Calculated properties

Calculations on Ge2Sb2S5 [Cm] (+2% biaxial strain in the (001) plane) with MACE-MPA-0 (machine-learned potential) yield a volume per atom of 25.7 Å³/atom. With DFT-PBE, we obtain for hexagonal K$_{6}$ZnS$_{4}$ [No. 186] (uniaxial [11$\bar{2}$0] strain of -0.75%) (remark: doubtful) a directionally averaged hole effective mass (harmonic mean) of 1.401 m₀. Calculations on monoclinic W$_{3}$Pt [No. 10] with DFT-PBE yield a ρ$_{calc}$ of 19.26 g/cm^3, an avg. NN distance r$_{NN}$ of 2.680 angstrom, a lattice constant a of 5.396 angstrom, a cell parameter along the b axis of 4.433 angstrom, a lattice parameter c of 5.553 angstrom and a ∠(a, c) of the conventional cell of 104.2 degrees. Calculations on tetragonal In$_{2}$AlPAs$_{2}$ [No. 119] with DFT-PBEsol yield a calculated E$_{g}$^dir of 0.345 eV. Calculations on In4BN3As2 [R3m] with DFT-PBE yield an E$_{form}$ of 0.39 eV/atom. With PET-MAD-S 1.6 (machine-learned potential), we obtain for rhombohedral YSc$_{4}$N$_{5}$ [No. 166] (ε$_{biax}$ = +1.6% in the (10$\bar{1}$0) plane) a volume per atom of 12.2 Å³/atom. Calculations on D022 TaAl$_{3}$ (pressure: 16 GPa) with SCAN yield a D(E) averaged from about 0.2 eV below to about 0.2 eV above E$_{F}$ of 0.105 states/eV per atom. Calculations on tetragonal RbCaScN$_{2}$ [No. 115] with GW (G0W0 from PBE) yield a calculated E$_{g}$ of 1.81 eV.